| Compound | Space group | System | Method | Remark | Result |
|---|---|---|---|---|---|
| aqueous-phase [Fe(NH$_{3}$)$_{6}$]3+ | - | octahedrally coordinated, doublet spin state | ωB97M-V/SMD//B3LYP-D4 with 12 explicit outer waters | - | combined IAO charge of all outer-sphere H2O molecules 0.37 e |
| a-InGaZnO$_{4}$ (6.9 OH/nm²) | - | Cl atom (in Cl3HOTa; bonded to Ta) of the adsorbed product of the step O-TaCl4* + H2O → O-TaCl3(OH)* + HCl (earlier: TaCl5 binds at O-H and loses Cl as HCl), coverage 0.86 × 10¹⁴ cm⁻² | HSE06 ΔSCF on r²SCAN+rVV10 geometries | its lab check passed, but had no case like this; one small patch, and a learned potential made the glass; the surface is metastable, as it has a lower form; the product may have lower forms | Cl 2p3/2 XPS binding energy referred to the vacuum level of the surface before adsorption and calibrated to a single measured peak 204.12 eV |
| GaN(10-10), with one OH on each top Ga and one H on each top N | - | etch step *Ga + *NH + HCl(g) + H2O(g) → *Ga-Cl + *NH-H + H2O(g) (HCl splitting its H-Cl bond over Ga and NH, with H2O as the proton's relay), 0.99 nm² cell | r²SCAN+rVV10 | not checked against measurements | energy of co-adsorption of both molecules prior to reaction (exothermic negative) -1.13 eV; ΔE$_{rxn}$ with reactants and products at infinite separation 0.83 eV; adsorbed product complex energy with respect to the isolated reactants 0.26 eV; desorption energy of the gas-phase product 0.57 eV |
| Mg-doped polar orthorhombic ZrO$_{2}$ (Pca2₁) with Mg on 3.12% of cation sites and charge-compensating vacancies on 1.56% of O sites | - | (001) film biaxially strained by +1%, one Zr$_{31}$MgO$_{63}$ SQS, P reversal in 32 f.u., lowest path found, path unconstrained | LDA | not checked against measurements; the path passes a structure below both polar states; its saddle is one of uniform reversal | polarisation switching barrier 32.7 meV per formula unit |
| gaseous Ga(tfac) | - | tfac: trifluoroacetylacetonato | PBE0-D3(BJ) | - | shortest Ga-O bond length (center to ligand) 2.057 Å; upper end of the range of central Ga to ligand O distances 2.063 Å; partial charge on the central Ga from IAO population analysis 0.45 e; central-atom Ga charge from Bader charge analysis 0.76 e |
| product complex for the gas-phase abstraction reaction RuF5 + H → RuF4 + HF | - | quintet | PBE0-D3(BJ)//ωB97X-D3(BJ) | not checked against measurements | 298 K enthalpy referenced to the isolated reactants -340.3 kJ/mol |
| Mo(CO)5* → Mo(CO)4* + CO* on Mo(111) | - | - | r²SCAN+rVV10//rev-vdW-DF2 | this method puts whole depositions too far uphill | ΔE$_{rxn}$ (species adsorbed separately) -1.00 eV |
| sinoite (Si$_{2}$N$_{2}$O) | - | defect pair of a N monovacancy and Si-site Al, charge -1, spin 1/2, about C1 symmetry, nucleus: N with 3 Si at 1.70 to 1.74 Å, 1.74 Å from the atom with the most spin | PBEsol on HSE06 geometries | - | isotropic hyperfine parameter A$_{iso}$ of ¹⁴N 25.5 MHz; dipolar hyperfine coupling T of ¹⁴N (A∥ = A$_{iso}$ + 2T) 2.11 MHz; ¹⁴N quadrupole coupling constant e²qQ/h -2.02 MHz; Voronoi spin population of the atom 0.049 electrons |
| isolated Ti⁰–Xe⁰ atom pair | - | lowest electronic state found, positive when Xe carries the partial positive charge | scalar-relativistic r²SCAN | - | dipole at 0.6 Å internuclear separation -5.40 D; dipole at 0.7 Å internuclear separation -3.63 D; dipole at 0.8 Å internuclear separation -2.10 D; dipole at 0.9 Å internuclear separation -0.93 D; dipole at 1 Å internuclear separation 0.27 D; dipole at 1.1 Å internuclear separation 1.10 D |
| In3AlAs4 | P-43m | H on As's site, an ordered alloy | DD-RSH-CAM | - | d$_{NN}$(H–Al) at q = 0 1.61 Å; hydrogen displacement from the lattice site in the 0 charge state 1.08 Å |
| the gas-phase reaction TeH(SMe) → TeH + SMe | - | - | PBE0-D3(BJ) | not checked against measurements; spin-orbit coupling is treated only roughly | bond dissociation enthalpy (BDE) at 298 K 204.8 kJ/mol; entropy of reaction, ΔS$_{rxn}$ (T = 298 K, P = 1 bar) 133 J/(mol K) |
| α-Al$_{2}$O$_{3}$ | R$\bar{3}$c, rhombohedral | O monovacancy, overall spin moment 1 μB when the defect charge is -1, 0 μB when it is -2 | DD-r²SCAN | one charge is never the lowest (negative U) | total mass-weighted distortion ΔQ (-1/-2) 2.22 amu^½ Å; maximum atomic displacement between charge states -1 and -2 0.29 Å |
| SrF2(111) | - | reaction Sr(Me2amd)* + F* + H(Me2amd)(g) → Sr(Me2amd)2* + HF(g) (Me2amd = N,N'-dimethylacetamidinate) at a top Sr atom (originally bonded to 7 F), 1.29 nm² cell | HSE06-D3(BJ)//r²SCAN+rVV10 | not checked against measurements | energy change on ligand uptake 1.11 eV |
| cubic MgIn$_{3}$ | Pm$\bar{3}$m, cubic | - | TASK | not checked against measurements | spin-summed Fermi surface area 29.8 Å⁻²; average Fermi velocity 15.8 ×10⁵ m/s; DOS at E$_{F}$ 0.308 states/(eV atom) |
| Si(111) with one H bonded to every outermost Si atom | - | etch step (*Si)GeHCl2 → *SiCl + GeHCl(g) (GeHCl leaving), surface area of 1.15 nm² per cell | RPBE//r²SCAN+rVV10 | not checked against measurements | surface reaction energy before product desorption 0.81 eV |
| HF on an initially clean (110) surface of IrO$_{2}$ | - | coverage 0.83 per nm², reacted: split into F (on Ir) and H (on O), 1 F-H bond opened | rev-vdW-DF2 | the thin slab distorts | shortest F(adsorbate)-Ir(surface) bond length 1.95 Å |